Calculated properties

## MgO [Fm-3m, cubic], Mg-site Hf, charge 0, spin 1, about C2h symmetry, nucleus: Mg with 6 O at 2.10 to 2.18 Å, 2.95 Å from the atom with the most spin, mean of 2 alike
DD-PBE0 on HSE06 geometries results
²⁵Mg nuclear quadrupole coupling constant: -2.36 MHz
Voronoi atomic spin population ρ: 0.043 electrons

## baddeleyite (ZrO2), Zr-site Mg paired with Zr-site Ti, charge -1, spin 1/2, about C1 symmetry, nucleus: Mg with 6 O at 2.10 to 2.27 Å, part of the defect, 2.17 Å from the atom with the most spin
PBEsol on HSE06 geometries results
remark: this charge is never the stable one
²⁵Mg nuclear quadrupole coupling constant: -5.34 MHz
Voronoi atomic spin population ρ: -0.003 electrons